Calculated properties

When substitutional mercury on the silicon site (Hg_{Si}) in beta-Si3N4 (charge -3, spin 1/2, about Cs symmetry) is calculated with r2SCAN on HSE06 geometries (remark: this charge is never the stable one), the N↑ − N↓ summed over all Hg atoms is 0.45 electrons, the N↑ − N↓ summed over all N atoms is 0.52 electrons and the N↑ − N↓ summed over all Si atoms is 0.04 electrons.